Calculated properties

When orthorhombic KNaNbOF5 [Pna2_1] is calculated with DD-r²SCANH with spin-orbit coupling, the offset of the lowest direct gap above the band gap computed with DD-r²SCANH is 0.00 eV. We ran HSE06 hybrid DFT on monoclinic PtGeO4 [P2/m] and found that its full-QHA orientation-averaged linear expansion coefficient α_L at 300 K with the HSE06 hybrid functional is 3.4 10⁻⁶/K and its proportion of the positive thermal expansion contribution cancelled by negative-Grüneisen phonons at 300 K in HSE06 is 8 %.